Q: What does ωB97X-D3(BJ) give for the gas-phase formation of BCl₂SCH₃ and HCl from BCl₃ and CH₃SH by protonolysis?
A: The B–Cl bond distance (reacting bond, first reactant) is 1.74 Å, the B-Cl Mayer BO (reacting bond, reactant 1) is 1.33, the Hirshfeld partial charge on the B atom of the first reactant is 0.16 e, the second reactant's reacting H–S bond length is 1.34 Å and the BO_Mayer(H–S) of the reacting bond in reactant 2 is 0.98.

Q: What does ωB97X-D3(BJ) give for the reactant complex of the gas-phase ligand exchange NbH2Cl3 + BH3 → NbH3Cl2 + BH2Cl (singlet)?
A: The r(B–Cl) for the bond made in the reaction is 3.38 Å and the Mayer bond order (MBO) of the B–Cl bond created during the reaction is 0.00.

Q: What does ωB97X-D3(BJ) give for the transition state of the gas-phase addition Ta((CH3)3CN)(N(CH3)2)3 + BCl3 → Ta(BCl2NC(CH3)3)(N(CH3)2)3Cl (step 2 of 2 on the singlet surface)?
A: The B-Cl internuclear distance for the bond broken in going from reactants to products is 2.05 Å, the MBO(B–Cl) for the bond broken during the reaction is 0.75, the r(Ta–Cl) for the bond made in the reaction is 2.71 Å, the Mayer bond order (MBO) of the Ta–Cl bond created during the reaction is 0.45, the r(B–N) for the bond made in the reaction is 1.45 Å and the Mayer bond order (MBO) of the B–N bond created during the reaction is 1.13.